Simulation summary

| Formula | Symmetry | Case | Method | Remark | Result |
|---|---|---|---|---|---|
| CdSeMoO6 | - | freestanding sheet | WC | - | hole mass (harmonic mean over directions) 2.071 m_e |
| TiTaRu2 | P4/mmm | - | MACE-MPA-0 (machine-learned potential) | - | elastic constant C44 66.96 GPa |
| FeMnB8 | P2/m | - | GGA-PBEsol | - | volume 7.1 Å³ per atom |
| HfSiC2 | P63mc | +0.8% biaxial strain in the (0001) plane | mBJ | doubtful | hole mass (harmonic mean over directions) 1.470 m_e |
| La3Si2 | P4/mbm | at 4 GPa | DFT-LDA | - | density of states within about 0.2 eV of the Fermi level 1.100 states/eV per atom |
| ordered AlP0.5Sb0.5 | R3m | +1.6% biaxial strain in the (0001) plane | GGA-PBEsol | - | energy relative to the unstrained cell 5.327 meV/atom; mean in-plane stress, positive in tension 2.127 GPa |
| NbRuS4 | P21/c | at 5 GPa | DFT-LDA | - | density of states within about 0.4 eV of the Fermi level 0.567 states/eV per atom |
| GeSb2S4 | - | sheet | rev-vdW-DF2 | doubtful | ionization potential 6.22 eV |